Within PBEsol + non-self-consistent spin-orbit coupling on rescaled r2SCAN geometries, a free-standing 1.36 nm thick (110) film of Ir (Fm-3m) (10 atomic layers, 300 K, current along [1-10]) (remark: not checked against measurements) is found to have a G_ball/W of 24.9 G₀/nm, a specific ballistic conductance Gb/A of 1.43 ×10¹⁵ S/m², a ballistic conductance per unit area normalised by its bulk value of 0.734 and a conductivity ratio σ/σ_bulk assuming equal, constant relaxation times of 0.501.
Within PBEsol on rescaled r2SCAN geometries, a free-standing (110) slab, 1.82 nm thick, of nickel monoaluminide (Pm-3m) (9 atomic planes, ordered array of 8.6 H adatoms per nm² on the upper surface, at 300 K, current flow in the [001] direction) (remark: not checked against measurements) is found to have a Sharvin conductance per unit width with EF shifted by -0.2 eV of 20.2 G₀/nm, a Sharvin conductance per unit width with EF shifted by -0.1 eV of 19.4 G₀/nm, a Sharvin conductance per unit width with EF shifted by +0.1 eV of 18.6 G₀/nm and a Sharvin conductance per unit width with EF shifted by +0.2 eV of 18.5 G₀/nm.
Within PBEsol on rescaled r2SCAN geometries, a free-standing (100) slab, 1.83 nm thick, of zirconium nitride (Fm-3m) ([011] transport, 8 ML slab, 300 K) (remark: not checked against measurements) is found to have a G_ball/W of 24.3 G₀/nm, a specific ballistic conductance Gb/A of 1.03 ×10¹⁵ S/m², a ballistic conductance per unit area normalised by its bulk value of 0.904 and a conductivity ratio σ/σ_bulk assuming equal, constant relaxation times of 0.831.
Within r2SCAN on rescaled PBEsol geometries, a free-standing (110) slab, 0.8 nm thick, of cobalt aluminide (Pm-3m) (4 atomic planes, ordered array of 8.9 F adatoms per nm² on the upper surface, at 300 K, current flow in the [001] direction) (remark: not checked against measurements) is found to have a G_ball/W of 9.14 G₀/nm, a specific ballistic conductance Gb/A of 0.888 ×10¹⁵ S/m², a ballistic conductance per unit area normalised by its bulk value of 2.13, a conductivity ratio σ/σ_bulk assuming equal, constant relaxation times of 1.49 and a ballistic conductance relative to the clean film along the same crystal direction of 1.01.